Simulation summary

- Cu₄Au₅Ga₂ (C2/m, No. 12): r2SCAN resistivity × MFP, worst axis 12.5 ×10⁻¹⁶ Ω m²
- Y₅MgIn₄ (P4/mmm, No. 123): r2SCAN resistivity × MFP, worst axis 45.6 ×10⁻¹⁶ Ω m²
- NiPd₉Zn₂ (P4/mmm, No. 123): r2SCAN resistivity × MFP, worst axis 11.4 ×10⁻¹⁶ Ω m², spin polarization P of the electric current 18 %
- Y₃Au₄Ge₂ (C2/m, No. 12): r2SCAN resistivity × MFP, worst axis 38.8 ×10⁻¹⁶ Ω m²